Calculated properties

Calculations on Ba2Pt4CuGe3 (space group P-4m2) with r2SCAN meta-GGA yield an energy width ΔE of the hyperbolic window of 0.00 eV and a mean ε2 over 800–2500 nm (interband only, no Drude term) of 28.
With r2SCAN meta-GGA, we obtain for Mg8CuAu2 (space group Immm) an energy width ΔE of the hyperbolic window of 0.00 eV and a mean ε2 over 800–2500 nm (interband only, no Drude term) of 42.
With r2SCAN meta-GGA, we obtain for La2Rh4PdGe3 (space group P-4m2) an energy width ΔE of the hyperbolic window of 0.00 eV and a mean ε2 over 800–2500 nm (interband only, no Drude term) of 39.
With r2SCAN meta-GGA, we obtain for Mg4Rh3Zn (space group I4/mmm) an energy width ΔE of the hyperbolic window of 0.00 eV and a mean ε2 over 800–2500 nm (interband only, no Drude term) of 43.